First-principles data

With RPBE ΔSCF on r2SCAN+rVV10 geometries, we obtain for an N atom (bonded to N, and to Ir of the surface) of intact adsorbed N2 on Ir(111)-(2×2) with 0.25 ML of O in fcc sites (coverage 0.98 per nm²) (remark: not checked against measurements) a core-level N 1s binding-energy shift (relative to N bonded to N in gaseous N2, after adding the adsorbate-free surface's work function) of -3.81 eV. With r2SCAN ΔSCF, we obtain for the point defect V_N in hexagonal GaN (charge +3, atom: N with 4 Ga at 1.87 to 1.99 Å, 3.2 Å from the defect) (remark: such values missed their lab check) a core-level N 1s binding-energy shift (relative to the perfect crystal) of 1.36 eV, an initial-state part of the N 1s shift (relative to the perfect crystal) of 1.44 eV and a final-state (screening) part of the N 1s shift (relative to the perfect crystal) of -0.08 eV. With HSE06 ΔSCF on r2SCAN+rVV10 geometries, we obtain for an N atom (bonded to 2 C, and to Hf of the surface) of intact adsorbed imidazole on hydroxylated monoclinic HfO2(-111), with 2.3 terminal OH and 2.3 bridging OH per nm² (coverage 0.76 per nm²) (remark: not checked against measurements) a core-level N 1s binding-energy shift (relative to N bonded to 2 C in gaseous imidazole) of 0.77 eV. With PBEsol ΔSCF on r2SCAN+rVV10 geometries, we obtain for an N atom (bonded to O, and to 3 Ru of the surface) of intact adsorbed NO on H/Ru(0001) (1 ML, fcc hollow) (coverage 0.99 per nm²) (remark: not checked against measurements; a bond of the surface opens) a core-level N 1s binding-energy shift (relative to N bonded to 3 H in gaseous NH3, after adding the adsorbate-free surface's work function) of -0.33 eV. With PBEsol ΔSCF on r2SCAN+rVV10 geometries, we obtain for an N atom (in C4H12HfN2; bonded to 2 C and Hf; one of 2 alike) of the adsorbed product of the step N-H* + N-Hf(NMe2)3* → (N)2Hf(NMe2)2* + HNMe2 (earlier: Hf(NMe2)4 binds at N-H and loses NMe2 as HNMe2) on β-Si3N4(0001) (6.0 NH2/nm², 6.0 NH/nm²) (coverage 0.67 per nm²) (remark: not checked against measurements; the product may have lower forms) a core-level N 1s binding-energy shift (relative to N bonded to 2 C and Hf in gaseous Hf(NMe2)4) of -1.33 eV. Calculations on an N atom (bonded to 1 H at 1.02 Å and 3 Si at 1.79 to 1.88 Å; bonded to the added H; 2.0 Å into the amorphous Si3N4 from the interface) at interstitial H (charge +1; 1.5 Å into the amorphous Si3N4 from the interface) in a stack of (001)Si/Si3N4 structure with HSE06 ΔSCF (remark: atoms' shifts narrowly missed their lab check; one small model of the interface) yield a core-level N 1s binding-energy shift (relative to the mean line inside the amorphous Si3N4 without the defect) of 2.33 eV. With r2SCAN ΔSCF on r2SCAN+rVV10 geometries, we obtain for an N atom (in C4H11N2, which has no bond to the surface; bonded to H and 2 C; donating an H bond to O; N-C 1.32 to 1.45 Å) of reacted N,N'-dimethylacetamidine (turned into C4H11N2 (with H from the slab, with no bond to the surface)) on hydroxylated α-cristobalite SiO2(101) (single silanols, 4.9 OH/nm²) (coverage 0.61 per nm²) (remark: not checked against measurements; other products may be lower) a core-level N 1s binding-energy shift (relative to N bonded to H and 2 C in gaseous HMe-amd) of 1.20 eV, an initial-state part of the N 1s shift (relative to N bonded to H and 2 C in gaseous HMe-amd) of 2.02 eV and a final-state (screening) part of the N 1s shift (relative to N bonded to H and 2 C in gaseous HMe-amd) of -0.82 eV. With RPBE ΔSCF on r2SCAN+rVV10 geometries, we obtain for an N atom (bonded to 2 C and Si, and to Ru of the surface) of intact adsorbed SiMe3(NMe2) on clean RuAl(110) (coverage 1.00 per nm²) (remark: not checked against measurements) a core-level N 1s binding-energy shift (relative to N bonded to 2 C and Si in gaseous SiMe3(NMe2), after adding the adsorbate-free surface's work function) of 0.23 eV. With PBEsol ΔSCF on r2SCAN geometries, we obtain for V_N-V_Al in w-AlN (charge 0, atom: N with 3 Al at 1.78 to 1.80 Å, 2.1 Å from the defect) (remark: such values missed their lab check) a core-level N 1s binding-energy shift (relative to the perfect crystal) of -1.81 eV. Calculations on an N atom (bonded to 2 H and C, and to Al of the surface) of intact adsorbed tBuNH2 on a-Al2O3 (7.2 OH/nm²) (coverage 0.90 per nm²) with PBEsol ΔSCF on r2SCAN+rVV10 geometries (remark: not checked against measurements; one small patch, and a learned potential made the glass; the surface is metastable, as it has a lower form) yield a core-level N 1s binding-energy shift (relative to N bonded to 2 H and C in gaseous tBuNH2) of 1.07 eV. With HSE06 ΔSCF on r2SCAN+rVV10 geometries, we obtain for an N atom (in C11H24HfN3; bonded to 2 C and Hf; N-C 1.44 to 1.45 Å, N-Hf 2.04 Å) of reacted HfCp(NMe2)3 (turned into C11H24HfN3 (with H from the slab, on O)) on hydroxylated m-ZrO2(-111) at a bridging OH coverage of 4.5 nm⁻² (coverage 0.75 per nm²) (remark: not checked against measurements; other products may be lower) a core-level N 1s binding-energy shift (relative to N bonded to 2 C and Hf in gaseous HfCp(NMe2)3) of -0.24 eV. Calculations on the point defect N_i in ZB GaAs (charge +1, atom: N with 1 Ga at 1.87 Å and 2 As at 1.90 Å, part of the defect) with HSE06 ΔSCF on r2SCAN geometries (remark: such values missed their lab check; one k-point can split like atoms by about 0.3 eV) yield a core-level N 1s binding-energy shift (relative to N on As's site at charge 0) of -0.20 eV. With PBEsol ΔSCF on r2SCAN+rVV10 geometries, we obtain for an N atom (in C8H25N4Zr; bonded to 2 C and Zr; one of 3 alike) of reacted Zr(NMe2)4 (turned into C8H25N4Zr (with H from the slab, on O)) on (2×1)-reconstructed Si(100) surface with one Si–OH and one Si–H per dimer, all Si–OH on the same side of the row (coverage 0.85 per nm²) (remark: not checked against measurements; other products may be lower) a core-level N 1s binding-energy shift (relative to N bonded to 2 C and Zr in gaseous Zr(NMe2)4) of -0.51 eV. Calculations on an N atom (bonded to H and 2 C, and to Zn of the surface; donating an H bond to O) of intact adsorbed HNMe2 on bare amorphous InGaZnO4 (coverage 0.86 per nm²) with r2SCAN ΔSCF on r2SCAN+rVV10 geometries (remark: not checked against measurements; one small patch, and a learned potential made the glass) yield a core-level N 1s binding-energy shift (relative to N bonded to H and 2 C in gaseous HNMe2) of 1.25 eV, an initial-state part of the N 1s shift (relative to N bonded to H and 2 C in gaseous HNMe2) of 2.96 eV and a final-state (screening) part of the N 1s shift (relative to N bonded to H and 2 C in gaseous HNMe2) of -1.71 eV. Calculations on the point defect N_O in monoclinic Ga2O3 (charge +1, on the O site with 3 Ga at 1.84 to 1.94 Å, atom: N with 1 O at 1.56 Å and 3 Ga at 1.96 to 2.04 Å, part of the defect) with r2SCAN ΔSCF (remark: such values missed their lab check) yield a core-level N 1s binding-energy shift (relative to N on O's site at charge -1) of 4.08 eV, an initial-state part of the N 1s shift (relative to N on O's site at charge -1) of 3.94 eV and a final-state (screening) part of the N 1s shift (relative to N on O's site at charge -1) of 0.14 eV. Calculations on the point defect N_i in cubic BN (charge -1, atom: N with 1 N at 1.31 Å and 2 B at 1.39 Å, part of the defect) with r2SCAN ΔSCF (remark: such values missed their lab check) yield a core-level N 1s binding-energy shift (relative to the perfect crystal) of -3.09 eV, an initial-state part of the N 1s shift (relative to the perfect crystal) of -3.58 eV and a final-state (screening) part of the N 1s shift (relative to the perfect crystal) of 0.49 eV. With RPBE ΔSCF on r2SCAN+rVV10 geometries, we obtain for an N atom (bonded to 2 C and Hf, and to W of the surface; one of 3 alike) of intact adsorbed HfCp(NMe2)3 on bare W(110) (coverage 0.88 per nm²) (remark: not checked against measurements) a core-level N 1s binding-energy shift (relative to N bonded to 2 C and Hf in gaseous HfCp(NMe2)3, after adding the adsorbate-free surface's work function) of 0.94 eV. Calculations on an N atom (bonded to 4 Ti at 1.95 to 2.12 Å; 2.2 Å from the defect's centre; in the electrode's outer plane) at a Ti vacancy (in the electrode's outer plane) in a stack of m-phase HfO2(010) film between TiN(001) contacts with PBEsol ΔSCF on r2SCAN geometries (remark: atoms' shifts narrowly missed their lab check; one small model of the interface; the stack has a lower, rebuilt form) yield a core-level N 1s binding-energy shift (relative to the same atom without the defect) of -0.66 eV, an initial-state part of the N 1s shift (relative to the same atom without the defect) of -0.61 eV and a final-state (screening) part of the N 1s shift (relative to the same atom without the defect) of -0.05 eV. With HSE06 ΔSCF, we obtain for an N atom (bonded to 2 Al at 1.88 to 1.90 Å and 2 Ga at 1.97 Å; 1.3 Å into the Al0.25Ga0.75N from the interface at the metal face (0001) of Al0.25Ga0.75N) in a stack of Si3N4/Al0.25Ga0.75N (polar faces) (remark: atoms' shifts narrowly missed their lab check; one small model of the interface) a core-level N 1s binding-energy shift (relative to the mean line inside the Al0.25Ga0.75N) of -0.18 eV. Calculations on an N atom (bonded to 1 H at 1.02 Å and 3 Ga at 1.93 Å; 0.9 Å into the GaN from the interface at the N face (000-1) of GaN) in a stack of SiO2/GaN (polar faces) with PBEsol ΔSCF on HSE06 geometries (remark: atoms' shifts narrowly missed their lab check; one small model of the interface) yield a core-level N 1s binding-energy shift (relative to the mean line inside the GaN) of 0.51 eV, an initial-state part of the N 1s shift (relative to the mean line inside the GaN) of -0.10 eV and a final-state (screening) part of the N 1s shift (relative to the mean line inside the GaN) of 0.61 eV. Calculations on an N atom (bonded to 2 C and Si, and to Ti of the surface) of intact adsorbed SiMe3(NMe2) on bare C54-TiSi2(001) (coverage 0.64 per nm²) with RPBE ΔSCF on r2SCAN+rVV10 geometries (remark: not checked against measurements; the thin slab distorts; the surface is metastable, as it has a lower form; a bond of the surface opens) yield a core-level N 1s binding-energy shift (relative to N bonded to 2 C and Si in gaseous SiMe3(NMe2), after adding the adsorbate-free surface's work function) of -0.17 eV. Calculations on an N atom (bonded to 3 Si at 1.70 to 1.71 Å; 3.7 Å into the amorphous Si4O5N2 from the interface) in a stack of (001)Si/Si4O5N2 structure with PBEsol ΔSCF on HSE06 geometries (remark: atoms' shifts narrowly missed their lab check; one small model of the interface) yield a core-level N 1s binding-energy shift (relative to the mean line inside the amorphous Si4O5N2) of 0.05 eV, an initial-state part of the N 1s shift (relative to the mean line inside the amorphous Si4O5N2) of -0.15 eV and a final-state (screening) part of the N 1s shift (relative to the mean line inside the amorphous Si4O5N2) of 0.20 eV. Calculations on an N atom (in C6H19N2Si, which has no bond to the surface; bonded to H, 2 C and Si; donating an H bond to O) of reacted SiMe2(NMe2)2 (turned into C6H19N2Si (with H from the slab, with no bond to the surface)) on TiN(111), with a full layer of O in the places of the next N, and H on one O in three (coverage 1.08 per nm²) with PBEsol ΔSCF on r2SCAN+rVV10 geometries (remark: not checked against measurements; an idealized termination; other products may be lower; the hole is probably overscreened in this small cell; a charge-transfer final state, so the main line may lie higher) yield a core-level N 1s binding-energy shift (relative to N bonded to 2 C and Si in gaseous SiMe2(NMe2)2, after adding the adsorbate-free surface's work function) of 1.75 eV. Calculations on the point defect F_O in Si2N2O [Cmc21, no. 36] (charge -1, atom: N with 3 Si at 1.70 to 1.94 Å, 2.6 Å from the defect) with r2SCAN ΔSCF (remark: such values missed their lab check) yield a core-level N 1s binding-energy shift (relative to the perfect crystal) of -1.39 eV, an initial-state part of the N 1s shift (relative to the perfect crystal) of -1.08 eV and a final-state (screening) part of the N 1s shift (relative to the perfect crystal) of -0.31 eV.